Calculated properties

rSCAN gives Ti₂N₂ClBr in R3m, No. 160 a theoretical minimum direct energy gap of 1.502 eV. PET-MAD-S 1.6+D3(BJ) (machine-learned potential) gives platinum palladium telluride (PtPdTe$_4$) in P2$_1$/c a shear modulus (VRH average) of 12.80 GPa, a VRH-averaged elastic modulus E of 36.39 GPa, a Hill-averaged Poisson ratio of 0.421, a polycrystalline longitudinal sound velocity of 3.198 km s⁻¹, a polycrystalline shear wave velocity of 1.181 km s⁻¹ and a θ$_D$ from the mean sound velocity of 137.5 K. SevenNet-l3i5 (machine-learned potential) predicts that the (100) surface of Zr2Ti3N5 in C2/m (9.0 Å film) has a surface energy γ of 2.40 J/m^2. r2SCAN meta-GGA gives Pt substituting for Rh (next to 6 Al and 3 Th) in ThRhAl in P31m (1 in 9) a lattice constant a of 7.187 angstrom, a c-axis lattice parameter of 4.145 angstrom, a ⟨d⟩ from the doped site to its 9 NNs of 2.788 angstrom and a change in average atomic volume of 0.381 %.